## SrCaCrTiO6 (Pc), bands: r2scan, kelvin: 600
r2SCAN+DMFT on the frontier bands at 600 K, paramagnetic results
lasting local moment by DMFT on the frontier bands: 2 μB

## barium calcium oxide (BaCa₂O₃) (#164)
DFT-r2SCAN results
density: 4.58 g/cm³
energy above competing phases: 88 meV/atom
cohesive energy: 5.43 eV/atom

## titanium cadmium carbide (Ti₃CdC₂) (#166)
DFT-r2SCAN results
energy of formation: -0.76 eV per atom

## TiCo5Bi (P3)
the learned potential PET-OMATPES, at its own relaxed structure and not DFT's results
volume in a learned potential, at its own relaxed structure: 14.28 Å³ per atom
formation energy in a learned potential, at its own relaxed structures: 0.017 eV per atom
energy above rivals in a learned potential, at its own relaxed structures: 138 meV per atom

## strontium nickel oxide (SrNi₂O₄) (#2), start: r²SCAN
DFT (r2SCAN) results
band gap of the r2SCAN run from which G0W0 starts: 0.55 eV

## SnMgCuLiSe₄ (#82)
r2SCAN+rVV10 results
volume: 24.4 Å³ per atom

## zirconium ruthenium oxide (ZrRuO₄) (#14)
DFT-r2SCAN results
density: 6.03 g/cm³
energy above competing phases: 118 meV/atom
cohesive energy: 6.24 eV/atom

## yttrium magnesium palladium oxide (Y₂MgPdO₅) (#11)
DFT-r2SCAN results
volume: 12.4 Å³ per atom

## calcium gallium arsenide (Ca₄Ga₅As) (#71)
DFT-r2SCAN results
volume: 23.8 Å³ per atom

## Rb6Co2O7 (P21/c)
DFT-r2SCAN results
net moment: 0.00 μB per atom

## intermetallic MnNi₃Al₂ (#123)
DFT-r2SCAN results
bulk modulus: 167 GPa

## TcLaNa₁₄Si₄O₂₀ (#82)
DFT-r2SCAN results
net moment: 0.00 μB per atom